First-principles data

Co3NiS8 (space group C2/m) | LDA (remark: doubtful: it includes the strain energy of another functional's geometry) | formation energy -0.70 eV/atom
Cd3Mg2S3Te2 (space group Cm), bismuth replacing sulfur (site 2 of 3), site fraction 1/9 | r2SCAN+rVV10 | theoretical widest gap in the density of states around EF 0.807 eV | theoretical energy separation between the highest filled and lowest empty states 0.000 eV